Simulation summary

DFT-LDA predicts that C1 Si1 [P63/mmc] has a density of states within about 0.2 eV of the Fermi energy of 0.127 states/eV per atom.